DFT results

caesium hexafluoroantimonate(112̄0) surface (R3̄), 11.3-Å-thick slab by r2SCAN+D3(BJ) → ionization potential (IP) 9.98 eV
MoW₂SeS₅, ultrathin sheet by PBE (remark: doubtful: it includes the strain energy of another functional's geometry) → ΔE_mix vs. isostructural 2D Mo₃SeS₅ and 2D W₃SeS₅ -1.856 meV atom⁻¹
La₃Si₂ (P4/mbm), Ge atom occupying a Si lattice site, 1 out of 12 by r²SCAN → lattice parameter a 7.940 Å, length of lattice vector c 4.487 Å, mean dopant–nearest-neighbour distance 2.524 Å, relative change in mean atomic volume 0.160 %
NbMoAl₆ (P4/mmm), neutral missing Al atom (next to 8 Al and 4 Nb), 32 atoms/cell by PBE (remark: doubtful) → electronic density of states near the Fermi level (within about 0.4 eV) 0.311 states/eV per atom
ordered NaTa₀.₅Nb₀.₅O₃ (R3), neutral Ta self-interstitial, vs. pure elements, 40 atoms/cell by r²SCAN → E_f 3.12 eV
Hf₂ZrS₅Se (P3m1) by LDA (remark: doubtful: it includes the strain energy of another functional's geometry) → E_form -1.73 eV per atom
ordered Si₁.₅Ge₀.₅C(0 1 0) surface (Cc), 15.2-Å-thick slab by PBE → vacuum work function 4.85 eV
ordered W₀.₅Mo₀.₅Se₁.₇₅Te₀.₂₅ (P3m1), neutral missing Mo atom (next to 6 Se), 36 atoms/cell by PBE+D3(BJ) (remark: doubtful: the moment doesn't fit the electron count, so bands are partly filled on this k-mesh) → total spin moment ms of the cell 0.714 μ_B, largest atomic spin magnetic moment 0.082 μ_B
FePd (R-3m), (11-20) surface, 5.4 Å film by PBEsol → vacuum work function 4.28 eV
WMo₂(0 1 0) surface (C2/m), 6.6-Å-thick slab by EAM (force field) → γ_surf 2.32 J m-2
Co₂Cu(101̄0) surface (P3̄m1), 8.5-Å-thick slab by PBEsol → calculated electronic band gap 0.00 eV
Ba₂LaTaO₆(0 1 0) surface (C2/m), 9.1-Å-thick slab by HSE06@PBE → ionization potential (IP) 6.17 eV